{"formula": "Mo₆GeSi", "sg": "Pm-3, no. 200", "xc": "DFT-r2SCAN", "imaginary part of the dielectric constant due to interband transitions at 3 eV": 24, "imaginary part of the dielectric constant due to interband transitions at 5 eV": 11}